DFT results

Ca,W-codoped polar orthorhombic HfO2 (Pca2₁) with 3.12% Ca and 3.12% W on the cation sites (stress-free, one quasi-random Hf30CaWO64 cell) was studied in DFT-HSE06 (remark: not checked against measurements), where its isotropic aggregate bulk modulus, (K_V + K_R)/2 equals 199 GPa and its Hill shear modulus, G_H equals 111 GPa. polar orthorhombic (Pca21) ZrO2 with Sr on 6.25% of the cation sites and Ta on 12.5% of the cation sites (stress-free, one quasi-random Zr26Ta4Sr2O64 cell) was studied in DFT-r2SCAN (remark: not checked against measurements), where its isotropic aggregate bulk modulus, (K_V + K_R)/2 equals 177 GPa and its Hill shear modulus, G_H equals 89 GPa. Within DFT-HSE06, polar orthorhombic (Pca21) Hf0.5Zr0.5O2 with C on 1.56% of the anion sites and compensating vacancies on 1.56% of the O sites (stress-free, one quasi-random Hf16Zr16CO62 cell) (remark: not checked against measurements) is found to have an isotropic aggregate bulk modulus, (K_V + K_R)/2 of 217 GPa and a Hill shear modulus, G_H of 106 GPa. polar orthorhombic (Pca21) HfO2 with Y on 6.25% of the cation sites and V on 6.25% of the cation sites (stress-free, one quasi-random Hf28Y2V2O64 cell) was studied in DFT (LDA) (remark: not checked against measurements), where its isotropic aggregate bulk modulus, (K_V + K_R)/2 equals 163 GPa and its Hill shear modulus, G_H equals 95 GPa. polar orthorhombic (Pca21) ZrO2 with Al on 3.12% of the cation sites and V on 3.12% of the cation sites (stress-free, one quasi-random Zr30AlVO64 cell) was studied in DFT-r2SCAN (remark: not checked against measurements), where its isotropic aggregate bulk modulus, (K_V + K_R)/2 equals 183 GPa and its Hill shear modulus, G_H equals 90 GPa. Pca21-phase HfO2 with strontium on 3.12% of its cation sites, 1.56% of its O sites vacant to compensate and a further 3.12% vacant without compensation (stress-free, one quasi-random Hf31SrO61 cell) was studied in DFT (LDA) (remark: not checked against measurements), where its isotropic aggregate bulk modulus, (K_V + K_R)/2 equals 218 GPa and its Hill shear modulus, G_H equals 106 GPa. Within DFT-r2SCAN, polar orthorhombic (Pca21) HfO2 with Ag on 6.25% of the cation sites and compensating vacancies on 4.69% of the O sites (stress-free, one quasi-random Hf30Ag2O61 cell) (remark: not checked against measurements; uncertain, as one strain is very soft) is found to have an isotropic aggregate bulk modulus, (K_V + K_R)/2 of 201 GPa and a Hill shear modulus, G_H of 89 GPa. P21/c Hf0.5Zr0.5O2 with 3.12% of the cations replaced by Ca and 6.25% by Ta (stress-free, one quasi-random Zr15Hf14Ta2CaO64 cell) was studied in r2SCAN+rVV10 (remark: not checked against measurements), where its isotropic aggregate bulk modulus, (K_V + K_R)/2 equals 175 GPa and its Hill shear modulus, G_H equals 97 GPa.